Calculated properties

crystal & system & theory & mean distance to the nearest neighbour [Å] & shortest distance from As to its first shell of neighbours [Å] & longest distance from As to its first shell of neighbours [Å] \\
\hline
GaAs & +6.75% shear, axes [110] and [001] & PBEsol & 2.433 & 2.433 & 2.500 \\